Simulation summary

compound; symmetry; system; functional; bond length N-Nb (at the defect) [Å]
rutile SnO2; P42/mnm; N on O's site next to Nb on Sn's site, charge 0, Cs symmetry; HSE06 at r2SCAN's lattice; 1.851